First-principles data

Si-I, chromium on a lattice site, charge -1, spin 3/2, about C3v symmetry, nucleus: Si with 4 Si at 2.33 to 2.36 Å, 4.01 Å from the atom with the most spin, mean of 3 alike
functional: r2SCAN on HSE06 geometries
remark: the isotropic part lacks core polarization
isotropic ²⁹Si hyperfine coupling a: -15.0 MHz
axial ²⁹Si hyperfine coupling b (A∥ = a + 2b): -1.09 MHz

β-Si3N4 (space group P63/m), interstitial N, charge 0, spin 1/2, about Cs symmetry, nucleus: Si with 4 N at 1.70 to 1.71 Å, 2.81 Å from the atom with the most spin
functional: r2SCAN on HSE06 geometries
remark: the isotropic part lacks core polarization
isotropic ²⁹Si hyperfine coupling a: 19.7 MHz
axial ²⁹Si hyperfine coupling b (A∥ = a + 2b): 0.27 MHz

4H-SiC, defect pair of a nitrogen interstitial and a hydrogen interstitial, 4H polytype, charge +1, spin 1/2, about Cs symmetry, nucleus: Si with 4 C at 1.84 to 1.88 Å, 2.65 Å from the atom with the most spin, mean of 2 alike
functional: PBEsol on HSE06 geometries
remark: the isotropic part lacks core polarization
isotropic ²⁹Si hyperfine coupling a: -40.6 MHz
axial ²⁹Si hyperfine coupling b (A∥ = a + 2b): -11.1 MHz